Pt6GeSi2 (P-62m, no. 189), +2% biaxial strain in the (0001) plane / PBE / DOS near EF (about ±0.2 eV): 0.206 states/eV per atom / average in-plane stress (σxx + σyy)/2 (tensile > 0): 2.457 GPa
HfNbN2 (P-6m2) / PBE / DOS near EF (about ±0.2 eV): 0.341 states/eV per atom / average electron speed at the Fermi level: 4.659 10⁵ m/s
SnGeSi (Imm2, no. 44), +3% uniaxial strain along [100] / AM05 (remark: doubtful) / DOS near EF (about ±0.2 eV): 0.059 states/eV per atom
Ti2CuZnSi4 (P-4m2), +3.6% biaxial strain in the (110) plane / RPBE / DOS near EF (about ±0.2 eV): 0.203 states/eV per atom
rock-salt ScN (Fm-3m), +2.25% shear strain between [110] and [001] / PW91 / DOS near EF (about ±0.2 eV): 0.022 states/eV per atom / ΔE vs. the undeformed cell: 3.077 meV per atom / σ_shear: 3.783 GPa
cubic perovskite LaMnO3 / RPBE / DOS near EF (about ±0.2 eV): 0.232 states/eV per atom / spin polarization P close to the Fermi level: -20.95 % / largest on-site spin moment: 3.353 μB [experimental value: LaMnO3 (perovskite, Pnma): ordered moment 3.9 μB (for Mn)]
Ba2FeTaO6 (P4/mmm, no. 123) / PBE+U / DOS near EF (about ±0.2 eV): 0.027 states/eV per atom / spin polarization P close to the Fermi level: 46.88 % / largest on-site spin moment: 4.210 μB
L12 MnNi3 (Pm-3m) / r2SCAN / DOS near EF (about ±0.2 eV): 0.471 states/eV per atom / spin polarization P close to the Fermi level: -13.68 % / largest on-site spin moment: 3.435 μB [experimental value: ordered moment 3.2 μB (for Mn, ordered alloy)]
MoSnS4 (P2/m) / LDA / DOS near EF (about ±0.2 eV): 0.413 states/eV per atom
MnNiAg2 (P4/mmm), on the lattice of MnNiZn2 / PBE / DOS near EF (about ±0.2 eV): 0.583 states/eV per atom / average electron speed at the Fermi level: 4.301 10⁵ m/s / spin polarization P close to the Fermi level: -44.08 % / largest on-site spin moment: 3.539 μB
gamma-Cu3Sn, at 3 GPa / LDA (remark: doubtful) / DOS near EF (about ±0.2 eV): 0.208 states/eV per atom
MoAs (I41md), +1% biaxial strain in the (001) plane, other dimensions held / r2SCAN+rVV10 / DOS near EF (about ±0.2 eV): 0.649 states/eV per atom / average electron speed at the Fermi level: 3.691 10⁵ m/s